Formula & Case & Functional & Remark & Surface excess stress parallel to the cell edge of length 5.04 Å (positive values indicate tension) [N/m] & τ⊥ (surface stress normal to the 5.04 Å cell edge, tension positive) [N/m] & Magnitude of the shear component of the surface stress along the 5.04 Å axis [N/m] \\
\hline
isolated slab with 6 metal-atom layers built from bulk P42/nmc HfO2 in the (001) orientation & (a, b, c) = (3.6, 3.6, 5.2) Å for indexing, 2:1 Cl-for-O exchange on both faces, 1 O replaced per face per 25 Å² cell & r2SCAN+rVV10 & not checked against measurements; it may have no barrier to the lower form; only metastable & -5.66 & -6.03 & 0.89 \\